First-principles data

Calculations on monoclinic Ag2InNiF8 (silver indium nickel fluoride) in P2/m with r2SCAN+rVV10 (remark: doubtful: it includes the strain energy of another functional's geometry) yield a formation energy of -2.01 eV per atom.

Calculations on tetragonal intermetallic V7Ir in I4/mmm with LDA yield a density of states within about 0.2 eV of the Fermi level of 0.824 states/eV per atom.

Calculations on RhRu7 in Fm-3m with r2SCAN+rVV10 yield a formation energy of 0.10 eV per atom.

Calculations on triclinic C10H8Br2Cl2N2Pt in P-1 (pressure: 4 GPa) with PET-MAD-S 1.6+D3(BJ) (machine-learned potential) yield a lowest optical phonon at the zone centre (negative if imaginary) of 51.16 cm⁻¹.

Calculations on orthorhombic Al3BAs3Sb in Amm2 (uniaxial strain ∥ [001]: -3%, transverse dimensions constant) with r2SCANh yield a computed band gap of 1.48 eV.

With r2SCAN, we obtain for tetragonal ordered GeS0.4Se0.2Te0.4 in I4mm a reflectance at 589 nm of 61.00 %, an extinction coefficient at 589 nm of 4.005, a refractive index at 193 nm of 1.113 and an extinction coefficient at 193 nm of 2.103.

Calculations on monoclinic Mg2CrTaN4 (magnesium chromium tantalum nitride) in P2/m (ε_[100] = -1.5%, uniaxial) with PBEsol yield a net magnetic moment of 0.00 μB per atom.

With MACE-MPA-0 (machine-learned potential), we obtain for monoclinic ZrPd2RuSi4 (zirconium palladium ruthenium silicide) in Pm a shear modulus (Hill average) of 48.59 GPa, a Young's modulus (Hill average) of 130.0 GPa, a Poisson's ratio (Hill average) of 0.338, a longitudinal speed of sound in a polycrystal of 5.354 km/s, a transverse speed of sound in a polycrystal of 2.649 km/s and an elastic Debye temperature of 355.0 K.

Calculations on orthorhombic intermetallic Ti2Ru7 in Fmmm (ε_[001] = +1.5%, uniaxial) with r2SCAN yield a volume of 14.6 Å³ per atom.

With r2SCAN, we obtain for tetragonal intermetallic FeNi2Al4 in I4/mmm a volume of 13.2 Å³ per atom.

Calculations on trigonal CsSnBiBr6 (cesium tin bismuth bromide) in P312 with SCAN yield a volume of 43.5 Å³ per atom.

With M11, we obtain for trigonal ScGe2SbTe5 in P3m1 (ε_biax = +1% in the (0001) plane) a computed smallest direct gap of 3.849 eV.

Calculations on cubic methane in I-43m (pressure: 0.5 GPa) with r2SCAN+D3(BJ) (remark: doubtful: two programs disagree under rVV10) yield a hole mass (harmonic mean over directions) of 1.791 m_e.

With PET-MAD-S 1.6 (machine-learned potential), we obtain for trigonal Zn5HgSe2Te4 in P3m1 a shear modulus (Hill average) of 22.82 GPa, a Young's modulus (Hill average) of 59.22 GPa, an elastic constant C11 of 78.17 GPa, an elastic constant C12 of 34.09 GPa, an elastic constant C13 of 28.72 GPa and an elastic constant C33 of 100.5 GPa.

Calculations on monoclinic Ta2Se3 (tantalum selenide) in P2_1/m with PBEsol yield a volume of 19.4 Å³ per atom.

With PBEsol, we obtain for orthorhombic NiV3Ge2Si2 in Pmm2 a density of states within about 0.2 eV of the Fermi level of 0.700 states/eV per atom.

With HSE06, we obtain for hexagonal Sb3Te4 in P6_3/m a computed band gap of 0.00 eV.

Calculations on SrRu2Se6 in P-31m with LDA yield a volume of 22.3 Å³ per atom.

Calculations on TiIr in P4/mmm (-0.8% uniaxial strain along [110]) with SevenNet-0 (machine-learned potential) yield an energy relative to the unstrained cell of 0.372 meV/atom and a uniaxial stress, positive in tension of -1.002 GPa.

With PBEsol, we obtain for tetragonal BaCu2O2 (barium copper oxide) in I4_1/amd (ε_[100] = +2%, uniaxial) a computed band gap of 1.22 eV.

With PBEsol, we obtain for rhombohedral Y2MnZrS6 (yttrium manganese zirconium sulfide) in R3 (parallel spin configuration) a volume of 22.0 Å³ per atom.

Calculations on monoclinic intermetallic NbAu6Ag in C2/m (ε_[001] = -1.2%, uniaxial) with PBEsol yield a volume of 17.1 Å³ per atom.

With PBEsol, we obtain for monoclinic intermetallic Ag2PdSn in P2_1/m (+3% [010]/[100] shear strain) a density of states within about 0.2 eV of the Fermi level of 0.351 states/eV per atom, an energy relative to the unstrained cell of 0.599 meV/atom and a shear stress of 0.385 GPa.

Calculations on cubic Ba2MgRhO6 (barium magnesium rhodium oxide) in Fm-3m with PBEsol (remark: not the ground state) yield a volume of 12.8 Å³ per atom.